[RPBE//rev-vdW-DF2] reaction 1/2 [RhCl(PF3)2]2(g) + 4/3 Al(CH3)3(g) → RhAl(s) + 1/3 AlCl3(g) + 2 PF3(g) + 4 CH3(g) (remark: this method missed its lab check, putting depositions too far uphill): electronic energy of reaction = 4.50 eV, reaction free energy at 200 °C with each gas at 1 bar = 0.98 eV, reaction free energy at 300 °C with each gas at 1 bar = 0.35 eV, reaction free energy at 400 °C with each gas at 1 bar = -0.27 eV
[rev-vdW-DF2] the reaction 2 Mo(s) + B2H6(g) → 2 MoB(s) + 3 H2(g) (remark: not checked against measurements): electronic energy of reaction = -2.15 eV, reaction free energy at 200 °C with each gas at 1 bar = -3.48 eV, reaction free energy at 300 °C with each gas at 1 bar = -3.68 eV, reaction free energy at 400 °C with each gas at 1 bar = -3.89 eV
[optB88-vdW//rev-vdW-DF2] reaction Mo(acac)3(g) + 9/2 CH3CH2OH(g) → Mo(s) + 21/2 CH3CHO(g) + 3/2 C2H4(g), acac: acetylacetonate (remark: this method missed its lab check, putting depositions too far uphill): electronic energy of reaction = 7.34 eV, reaction free energy at 200 °C with each gas at 1 bar = 0.90 eV, reaction free energy at 300 °C with each gas at 1 bar = -0.25 eV, reaction free energy at 400 °C with each gas at 1 bar = -1.39 eV
[rev-vdW-DF2] reaction Ta((CH3)3CN)(N(CH3)2)3(g) + 2 SiH2I2(g) → TaSi2(s) + CH3C(CH2)CH3(g) + 2 CH3NCH2(g) + 2 HCN(g) + 7/2 H2(g) + 4 HI(g) (remark: this method missed its lab check, putting depositions too far uphill): electronic energy of reaction = 9.05 eV, reaction free energy at 200 °C with each gas at 1 bar = 1.55 eV, reaction free energy at 300 °C with each gas at 1 bar = 0.25 eV, reaction free energy at 400 °C with each gas at 1 bar = -1.06 eV